DFT results

- RhCo3O in Pm-3m: LDA net moment 1.12 μB per atom
- tetragonal Co1 Cu2 Ga1 Se4 in I-42m: PBEsol net moment 0.30 μB per atom
- trigonal Ag3 Co6 Rh1 in P3m1: HSEsol net moment 1.27 μB per atom
- tetragonal C4 Co1 Hg1 N4 Se4 in I-4, +1.6% (001) biaxial strain, out-of-plane dimension fixed: r2SCAN (remark: doubtful: it relaxed to a cell whose proportions differ from the given one's by over 8%) net moment 0.21 μB per atom